PBE predicts that InGaS3 in R32 (remark: doubtful: it includes the strain energy of another functional's geometry) has an E_f of -0.50 eV/atom.
PET-OMat-S+D3(BJ) (machine-learned potential) predicts that the neutral V_{Ge} defect (site 2 of 2) in ordered Ge0.75Si0.25O2 in #10 (48 atoms per supercell, pure elements as reference) has a formation energy of 11.57 eV.